Simulation summary

## clean copper (111) surface, reaction [C8H20NSi]* + HfCl4 → Cl* + [C8H20NSi]HfCl3* at a full inhibitor layer of butyl(dimethylamino)dimethylsilane (bound by SiMe2(nBu)(NMe2) → SiC8H20N* + ½ H2; 1.3 per nm²), simulation cell cross-section 1.48 nm²
r2SCAN+rVV10 results
Bader charge of the reacting Cu atom at the transition state: 0.13 e
Bader charge of the reacting N atom at the transition state: -1.44 e
Bader charge of the reacting Hf atom at the transition state: 2.40 e
Bader charge of the reacting Cl atom at the transition state: -0.67 e